Calculated properties

formula  system  method  remark  energy relative to N on the surface [eV]
subsurface interstitial N under the Al-terminated Al3Ti(110) surface  the most weakly bound atom of an adsorbed layer of 10.0 N atoms/nm² (7 per cell), with the others left on the surface, most stable site 2.15 to 5 Å deep  r2SCAN+rVV10 on rescaled rev-vdW-DF2 geometries  the same calculation in rev-vdW-DF2 missed its lab check on pure metals; the layer reconstructs the surface, and other reconstructions may be lower; a whole plane shifted sideways, so it may depend on the slab's size; reference state: metastable, as a structure with a displaced host atom lies over 1 eV lower  0.17
subsurface interstitial N under the Sc-terminated ScSi(010) surface  axes c < a < b, 1.7 N atoms/nm², most stable site 2.15 to 4.3 Å deep  BEEF-vdW on rescaled rev-vdW-DF2 geometries  the same calculation in rev-vdW-DF2 missed its lab check on pure metals; run without spin, though it may be magnetic; reference state: run without spin, though it may be magnetic  -0.07